Simulation summary

compound & space group & case & functional & remark & result \\
\hline
Hf₂Ni₃CuAl₂ & P3m1 & iron atom occupying a nickel lattice site (FeNi) (next to 3 Al, 1 Cu, 4 Hf and 3 Ni), 16.7% Fe substitution & vdW-DF2 & - & density of states within about 0.4 eV of the Fermi level 0.672 states/eV per atom \\
TiSnSe₄ & P1̄ & - & HISS & doubtful: the cell's symmetry or starting geometry may have kept it from a lower structure & density of states within about 0.4 eV of the Fermi level 0.134 states/eV per atom \\
Mg₃Cu₂Zn₂P₄ & P3̄m1 & aluminum atom occupying a zinc lattice site (AlZn), 1 out of 8 & PBEsol & - & density of states within about 0.4 eV of the Fermi level 0.142 states/eV per atom \\
Pd7InBi2Te2 & I4/mmm & neutral In-on-Te antisite, 24-atom cell & r2SCAN+SOC & - & density of states within about 0.4 eV of the Fermi level 0.382 states/eV per atom \\
ordered NbAs₀.₂₅P₀.₇₅ & Cm & - & r2SCAN+SOC & doubtful: the average over energy may be far from the value at the Fermi level itself, and can even change the other way & density of states within about 0.4 eV of the Fermi level 0.240 states/eV per atom \\
AgTeSe₄ & P2/c & - & HISS & - & density of states within about 0.4 eV of the Fermi level 0.322 states/eV per atom \\
2H-niobium(IV) telluride & - & - & r2SCAN+rVV10 & - & density of states within about 0.4 eV of the Fermi level 0.740 states/eV per atom \\
tetragonal YC2 & I4/mmm & P substituting for C, 1 in 16 & r2SCAN & - & density of states within about 0.4 eV of the Fermi level 0.244 states/eV per atom \\
La₆RhZn₂ & P6̄2m & neutral rhodium self-interstitial (Rhᵢ), cell size N_atoms = 27 & r2SCAN & - & density of states within about 0.4 eV of the Fermi level 1.103 states/eV per atom \\
Nb₂WCN₂ & P6̄m2 & fluorine atom occupying a nitrogen lattice site (FN), 1 out of 8 & r2SCAN-L & - & density of states within about 0.4 eV of the Fermi level 0.321 states/eV per atom \\
C15 TiCo2 & Fd-3m & Ga substituting for Ti, 1 in 8 & PBEsol & - & density of states within about 0.4 eV of the Fermi level 1.392 states/eV per atom \\
HfTa4VC4 & P2/m & neutral Ta vacancy (site 1 of 2), 30-atom cell & PBEsol & doubtful: it relaxed to a cell whose proportions differ from the given one's by over 8% & density of states within about 0.4 eV of the Fermi level 0.386 states/eV per atom \\
L12 Ni₃Fe & Pm3̄m & iridium atom occupying a nickel lattice site (IrNi), 1 out of 24 & HSE06 & - & density of states within about 0.4 eV of the Fermi level 0.232 states/eV per atom; spin polarisation near the Fermi level -10.95 %; largest spin moment on one atom 3.517 μB \\
SrNiSn₂Ge & I4mm & - & HSE06 & - & density of states within about 0.4 eV of the Fermi level 0.266 states/eV per atom \\
Hf₃O & P6₃22 & fluorine atom occupying an oxygen lattice site (FO), 1 out of 6 & SG4 & - & density of states within about 0.4 eV of the Fermi level 0.546 states/eV per atom \\
Sc₂SiTe & R3̄m & phosphorus atom occupying a silicon lattice site (PSi), 1 out of 7 & LDA & - & density of states within about 0.4 eV of the Fermi level 0.259 states/eV per atom \\
CaRuCoSi₂ & I4̄m2 & - & HSE12 & - & density of states within about 0.4 eV of the Fermi level 0.328 states/eV per atom \\
MgCd₃Ir₄Rh₄Al₄ & P4̄3m & - & PBEsol & doubtful & density of states within about 0.4 eV of the Fermi level 0.375 states/eV per atom \\
L21 MnCo₂Ge & - & molybdenum atom occupying a manganese lattice site (MoMn), 1 out of 8 & LDA & - & density of states within about 0.4 eV of the Fermi level 0.680 states/eV per atom; spin polarisation near the Fermi level -0.40 %; net spin moment of the cell 38.34 μB; largest spin moment on one atom 2.953 μB \\
HfRh₄Zn₂Al & P4/mmm & cadmium atom occupying an aluminum lattice site (CdAl), 1 out of 4 & r2SCAN & - & density of states within about 0.4 eV of the Fermi level 0.258 states/eV per atom \\
SnGe₄Si & Pm & lead atom occupying a tin lattice site (PbSn) (next to 3 Ge and 1 Si), 1 out of 4 & PBEsol & - & density of states within about 0.4 eV of the Fermi level 0.090 states/eV per atom \\
Zr₂InC & R3̄m & - & HISS & - & density of states within about 0.4 eV of the Fermi level 0.231 states/eV per atom \\
AlB2-type scandium diboride & P6/mmm & barium atom occupying a scandium lattice site (BaSc), 1 out of 8 & HSE06 & - & density of states within about 0.4 eV of the Fermi level 0.227 states/eV per atom \\
C15 ZrCr₂ & - & - & LDA & - & density of states within about 0.4 eV of the Fermi level 0.882 states/eV per atom \\